Tetrakis(tert-butoxo)hafnium adsorbed on hydroxylated m-ZrO2(-111) with 4.5 bridging OH/nm² (A = 1.33 nm² per cell) was studied in r²SCAN+rVV10 (remark: includes a rearrangement of the surface), where its Δμ_z of the cell on adsorption, with z along the outward normal and positive meaning positive end outward equals 0.06 e Å, its zero-point energy (ZPE) contribution to the adsorption energy equals 0.12 eV and its entropy of adsorption in the harmonic approximation at 250 °C and 1 bar equals -322 J/(mol K).

gaseous AsH2(NEt2)⁺ (doublet, cation of: (diethylamino)arsine) was studied in ωB97X-D3(BJ) (remark: the ion is at best metastable), where its q_Hirshfeld(As) equals 0.37 e, its charge from Hirshfeld population analysis on each terminal H bound to the central As equals 0.03 e, its total Hirshfeld charge of the N(C2H5)2 fragment equals 0.56 e, its Hirshfeld spin density on As equals 0.12, its unpaired spin population on each terminal H of the central As from Hirshfeld analysis equals 0.03 and its spin population on the NEt₂ group from Hirshfeld partitioning equals 0.82.

Within PBE0-D3(BJ), the gas-phase reaction Al(CH3CH2CH2CH2)(CH3)2 → AlH(CH3)2 + CH3CH2CHCH2 is found to have a magnitude of the imaginary frequency at the transition state of 583 cm⁻¹, a breaking C-H bond distance at the TS of 1.781 Å, a breaking Al-C bond distance at the TS of 2.136 Å and a length of the forming Al-H bond in the transition state of 1.665 Å.

the gas-phase dissociative electron attachment e⁻ + SiHMeCl → SiHCl⁻ + CH3 was studied in r²SCAN-D4//ωB97X-D3(BJ) (remark: not checked against measurements), where its thermochemical threshold at 0 K equals 1.22 eV.

Within rev-vdW-DF2//r²SCAN+rVV10, the reaction [C6H6N]* + MoCl5 → Cl* + [C6H6N]MoCl4* at a full inhibitor layer of aniline (bound by aniline + OH* → C6H6N* + H2O; 3.9 per nm²) on a-Ta2O5 with an OH site density of 4.7 sites/nm² (A = 1.27 nm² per cell) (remark: not checked against measurements; from a constrained structure, not a true saddle; one patch of a glass that a learned potential made; the slab has a lower form; the top may be a constrained point on the way into the layer) is found to have an apparent barrier (transition state vs. separated reactants) of 0.01 eV.

The Al(Cu) defect in copper was studied in r²SCAN (remark: the same calculation in PBEsol missed its lab check), where its trace of the relaxation volume tensor equals 2.7 Å3, its dE_f/dε for biaxial strain in the (111) plane, tension positive equals -35 meV/% and its strain coefficient of the formation energy for uniaxial stress along [100], tension positive equals -5 meV/%.

grain boundary diffusion of O along the Σ7 (321)[-111] symmetric tilt boundary in fcc Rh was studied in RPBE (remark: the same calculation in r2SCAN missed its lab check), where its ΔE_sub of O relative to the most stable O state there equals 0.10 eV and its energy of the O interstitial relative to the lowest-energy O configuration there equals 0.00 eV.

Within r²SCAN+rVV10, a single W adatom on α-cristobalite SiO2(101) with 4.9 Cl per nm² (prior to any reaction with the substrate) (remark: this method missed its lab check; rests on an intact structure that is metastable against reacting with the surface) is found to have an energy gain on adsorption of an isolated atom, E(slab) + E(free atom) − E(adatom/slab) of 0.33 eV.

germanium-doped tetragonal-phase ZrO2 (P42/nmc), doping level 3.12% of cation sites (fully relaxed Zr31GeO64 supercell, one special quasi-random structure) was studied in r²SCAN+rVV10, where its ⟨Z*⟩ of Ge equals 3.86 e, its ⟨Z*⟩ of Zr equals 5.44 e and its ⟨Z*⟩ of O equals -2.70 e.

CH3C overlayer on Pt(111) (in-plane cell area 1.29 nm²) was studied in optB88-vdW//rev-vdW-DF2 (remark: a forced packing, past saturation), where its mean formation energy per adsorbate at 14.8 per nm², against CH4(g) and H2(g) equals 3.87 eV.

Within r²SCAN+rVV10, the reaction O-[C4H12NSi]* + HfCp(NMe2)3 → O-Hf(C5H5)(NMe2)2* + [C4H12NSi]NMe2 (HfCp(NMe2)3 = (cyclopentadienyl)tris(dimethylamido)hafnium) at a full inhibitor layer of bis(dimethylamino)dimethylsilane (bound by SiMe2(NMe2)2 + H* → SiC4H12N* + C2H7N; 1.7 per nm²) on a-HfO2 with an OH site density of 6.7 sites/nm² (A = 1.19 nm² per cell) (remark: not checked against measurements; one patch of a glass that a learned potential made; other bonds change too) is found to have an energy change of reaction from isolated reactants to adsorbed products of -0.27 eV and a reaction energy from the separated reactants to the separated products of -0.02 eV.

Within r²SCAN+rVV10, isolated Ti atom on a suspended pristine 1H-WS2 monolayer (remark: not checked against measurements; a trap on the path costs more to leave; assumes that the spin changes freely) is found to have an E_b for penetration through the sheet, from the landing site of 2.96 eV.

The band of the umbrella of CH3 bonded to Si (2 modes per cell) at the reacting site after the step N-H* + SiMe3(NMe2) → N-SiMe2(NMe2)* + CH4 on β-Si3N4(0001) covered with NH2 (6.0 nm⁻²) and NH (6.0 nm⁻²) (in-plane cell area of 1.5 nm²) was studied in GGA-PBEsol (remark: such values missed their lab check in r2SCAN+rVV10; the product may have lower forms), where its intensity-weighted band centre (harmonic) equals 1205 cm⁻¹.

The band of the Hf-N stretch of N bonded to two C and Hf (mixed with the rock of CH3 bonded to C; skeletal bend at N bonded to two C and Hf; 2 modes per cell) at the reacting site after the step Si-H* + Hf(NEtMe)4 → Si-Hf(NEtMe)3* + HNEtMe on H-terminated Si(111) (one H per surface Si atom) (in-plane cell area of 1.2 nm²) was studied in GGA-PBEsol (remark: not checked against measurements; the product may have lower forms), where its IR intensity per cell with the field normal to the surface equals 0.0 km/mol.

A Zn atom (bonded to 4 O; to 5 O without the defect; 2.57 Å from the defect) at an O vacancy (charge +2; the missing O was bonded to 2 Ga and 2 Zn; nearest metals Ga at 1.8 Å, Zn at 2.3 Å, Zn at 2.6 Å, Ga at 2.6 Å and Zn at 3.0 Å) in amorphous Ga-Zn oxide (Ga:Zn = 2:1) was studied in HSE06 on r²SCAN geometries (remark: such values missed their lab check; a learned potential made the glass; includes a lasting rearrangement of the glass), where its ⁶⁷Zn quadrupole coupling C_Q (eQV_zz/h) equals 23.6 MHz.

Within LAK + Boltzmann transport with a constant relaxation time, CaPtSi (P21/c) (r²SCAN geometry, b < a < c setting) (remark: the same calculation in r2SCAN missed its lab check on Hall coefficients for a constant mean free path; a component's sign depends on the scattering that is assumed) is found to have an orientationally averaged weak-field ordinary Hall coefficient at 295 K of 7.40 ×10⁻¹⁰ m³/C.

A Ti atom (bonded to 1 O at 2.05 Å and 5 N at 2.08 to 2.12 Å; bonded to the added O; 2.1 Å into the electrode from the electrode's outer plane) at O on N's site (in the electrode's outer plane) in a stack of amorphous HfO2 between TiN(001) electrodes was studied in r²SCAN ΔSCF (remark: atoms' shifts narrowly missed their lab check; one small model of the interface; the stack has a lower, rebuilt form), where its Ti 2p3/2 BE (vs. E_F, calibrated to one measured line) equals 455.20 eV and its Ti 2p binding energy shift with respect to the average peak position within the electrode without the defect equals 0.02 eV.

the gas-phase dissociation Ph⁻ → C6H4⁻ (SMILES c1ccccc#1) + H (parent molecule: phenyl radical) was studied in ωB97M-V//ωB97X-D3(BJ) (remark: not checked against measurements), where its 0 K dissociation energy equals 4.03 eV.

Within ωB97M-V//ωB97X-D3(BJ), the gas-phase dissociation RhMe2⁻ → RhMe + CH3⁻ (remark: not checked against measurements; a ground state's spin is unsure) is found to have a 0 K dissociation energy of 3.10 eV.

Within PBEsol on HSE06 geometries, a vacancy of Ga in zinc-blende GaP (F-43m) (charge -1, spin 1, about C3v symmetry, nucleus: P with 3 Ga at 2.34 to 2.36 Å, with the most spin, mean of 3 alike) (remark: the isotropic part lacks core polarization; in a test radical the isotropic part was over 25% off the all-electron value) is found to have an isotropic hfcc a(³¹P) of 190 MHz and an axial hyperfine parameter b of phosphorus-31 (with A∥ = a + 2b) of 57.3 MHz.

an O vacancy near the interface of SiO2 on Si(001) under 1.5% biaxial tension (interface 1, depth 2.7 Å into a-SiO2, 2 silicon neighbors) was studied in HISS (remark: one site in one model; shallow levels aren't counted), where its charge state stable for all Fermi levels in the Si band gap equals 0.00 e.

near-interfacial V_O defect containing 2 added H atoms, a-Al2O3 on a-In3GaZn2O8 (within non-crystalline Al2O3, 0.4 Å from interface no. 1) was studied in TASK (remark: one site in one model; one charge is only metastable; the passivant doesn't stay bonded at the defect; the same calculation in HSE06 missed its lab check), where its +4/+3 CTL referenced to the VBM of amorphous In3GaZn2O8 equals 3.97 eV and its +3/+2 CTL referenced to the VBM of amorphous In3GaZn2O8 equals -0.52 eV.

An In atom (bonded to 5 O; 2.74 Å from the defect) at interstitial H (charge -1; as a hydroxyl; nearest metals Ga at 2.4 Å, Zn at 2.7 Å, In at 2.7 Å, In at 2.9 Å and Ga at 2.9 Å) in a-InGaZnO4 at a low density of 4.75 g/cm³ was studied in HSE06 on r²SCAN geometries (remark: such values missed their lab check, which had only other elements; a learned potential made the glass; it may ionize in a larger cell; metals trap two of the electrons, and in HSE06 such forms are almost never as stable as charge +1), where its quadrupole coupling constant C_Q of ¹¹⁵In equals 311 MHz.

Within transition-state theory on rev-vdW-DF2//r²SCAN+rVV10, the reaction GeCl2(g) + Cl* → GeCl3* (insertion in a surface bond) at a surface Ge atom next to Si on Cl-terminated Si(001)-(2×1) (in-plane supercell area of 2.36 nm²) (remark: not checked against measurements) is found to have a log_10 r for barrier crossing from the gas phase (r in s⁻¹ per unoccupied site, p = 1 Torr, T = 400 °C) of -1.8, a log_10 r for barrier crossing from the gas phase (r in s⁻¹ per unoccupied site, p = 1 Torr, T = 600 °C) of -1.1, a log_10 r for barrier crossing from the gas phase (r in s⁻¹ per unoccupied site, p = 1 Torr, T = 800 °C) of -0.6, a log_10 r for barrier crossing from the gas phase (r in s⁻¹ per unoccupied site, p = 1 Torr, T = 1000 °C) of -0.2, a decadic logarithm of the unimolecular rate constant (s⁻¹) for reaction of the adsorbed complex at 400 °C of 6.9 and a decadic logarithm of the unimolecular rate constant (s⁻¹) for reaction of the adsorbed complex at 600 °C of 7.9.

the gas-phase reaction AlMeCl2 + H2O → AlCl2(OH) + CH4 was studied in PBE0-D3(BJ) (remark: not checked against measurements), where its 298 K reaction enthalpy equals -114.9 kJ mol⁻¹ and its entropy of reaction, ΔS_rxn (T = 298 K, P = 1 bar) equals -13 J/(mol K).

Within transition-state theory on r²SCAN+rVV10, the reaction Si-O + HF → Si-F + H-O of one molecule with one Si-O bond in SiOₓ glass (x = 1.5, simulated as Si44O66) (cleavage of one 1.65 Å bond selected for a low-lying TS, attacked Si coordinated to 3 O and 1 Si, departing O to 2 Si, bond angle 136° at that O) (remark: not checked against measurements; the glass is a bond-switching model; the highest of 2 saddles; no tunnelling or back reaction) is found to have a pre-exponential factor including the ZPE term at 25 °C (log10 of the value in s⁻¹) of 12.2, a log10 of the reaction rate constant k in s⁻¹ at 400 °C, starting from the molecular precursor state beside the bond of 6.3, a log₁₀ of the pseudo-first-order rate constant per bond in s⁻¹, in equilibrium with gas at 1 bar and 400 °C of 2.8, a pre-exponential factor including the ZPE term at 400 °C (log10 of the value in s⁻¹) of 11.8, a log10 of the reaction rate constant k in s⁻¹ at 900 °C, starting from the molecular precursor state beside the bond of 8.5 and a log₁₀ of the pseudo-first-order rate constant per bond in s⁻¹, in equilibrium with gas at 1 bar and 900 °C of 3.9.

the gas-phase ion-pair formation e⁻ + TiCl3(OtBu) → TiCl2(OtBu)⁺ + Cl⁻ + e⁻ was studied in r²SCAN-D4//ωB97X-D3(BJ) (remark: not checked against measurements), where its thermochemical threshold at 0 K equals 8.32 eV.

*SiBr2N(CH3)2 → *SiBrN(CH3)2 + *Br on NbSi2(10-12) (Si-terminated) was studied in harmonic transition-state theory on RPBE//rev-vdW-DF2, where its log₁₀ of the forward rate constant k_f (s⁻¹) at 200 °C equals 8.3, its log₁₀ of the forward rate constant k_f (s⁻¹) at 300 °C equals 9.1, its log₁₀ of the forward rate constant k_f (s⁻¹) at 400 °C equals 9.6 and its log10 of the site-normalized backward rate constant in s⁻¹ at unit coverages, 300 °C equals 5.7.

A Ga atom (with a share of the trapped electrons; neighbours O at 1.82, 1.88 and 1.91 Å; nearest metal Ga at 2.63 Å; 1.57 Å from the defect) at an O vacancy (charge 0; the missing O was bonded to 1 In and 2 Ga; nearest metals Ga at 1.6 Å, Ga at 1.7 Å, In at 2.0 Å, Ga at 3.0 Å and Ga at 3.3 Å) in amorphous In-Ga-Zn oxide (In:Ga:Zn = 1:4:1) was studied in LAK on r²SCAN geometries (remark: such values missed their lab check; a learned potential made the glass; the sign means little, as η is near 1), where its C_Q(⁷¹Ga) equals 15.3 MHz and its quadrupole asymmetry parameter η equals 0.97.

Within r²SCAN+rVV10, one H2O molecule on free-standing monolayer 1H-WSe2 with two Se vacancies, one in each face and as close as they can be (at the bottom of the physisorption potential well) (remark: the molecule can also react with the sheet) is found to have a theoretical Γ-point band gap (79-atom sheet supercell) of 1.28 eV.

Within PBE0-D3(BJ)/SMD//B3LYP-D4, the aqueous cleavage of the Si-O bond of Si((CH2)3NH2)(OH)2-OSiH3 (a cluster model of a low-k film or a silane's monolayer) by water (microsolvated by 3 additional waters, in pure water, associative channel) (remark: this method missed its lab check) is found to have a ΔG‡(25 °C, largest rise from reactants or any earlier minimum) of 68.9 kJ mol⁻¹ and a base-10 logarithm of the per-bond Eyring rate (s⁻¹) in neat water at 25 °C of 0.7.

Within ωB97M(2)//PBE0-D3(BJ), the gas-phase reaction CoH(CO)4 → CoH(CO)3 + CO (remark: this method missed its lab check) is found to have a bond-breaking enthalpy at 298 K of 205.4 kJ mol⁻¹.